Simulation summary

## Ca₂O₆WZn in I4/m
rSCAN results
theoretical band gap: 3.24 eV

## Hg₃STe₃Zn in R3m
HSE results
theoretical band gap: 0.00 eV

## Pt₅S₈Se₂ in P3̄m1
sX-LDA results
theoretical smallest valence-to-conduction band gap at the same k-point: 1.069 eV

## AlCa₈CdZn₆ in Cmmm
r²SCAN results
heat of formation: -0.24 eV per atom

## HfGaS2 in R-3m
optB88-vdW results
elastic modulus C44: 0.29 GPa

## CuAl2-type FeSn₂, biaxially strained by -1.6% in the (001) plane
WC results
magnetization M: 0.46 μB/atom

## Y3Au2Ag3 in P-62m
r²SCAN results
DOS near E_F (about ±0.2 eV): 0.558 states/eV per atom

## In5AuAlN7 in R3m
PET-OMAD-S (machine-learned potential) results
mean atomic volume: 11.9 Å^3/atom

## CdCuGaPt in F4̄3m
HSE results
mean atomic volume: 15.5 Å^3/atom

## CsKSe in P4/nmm
HSE results
m_e*: 0.29 m₀

## Ce₂H₂STe in P3̄m1
GGA-PBEsol results
magnetization M: 0.32 μB/atom

## CSe2 in P42/mnm, at 4 GPa
HLE17 results
m_e*: 0.92 m₀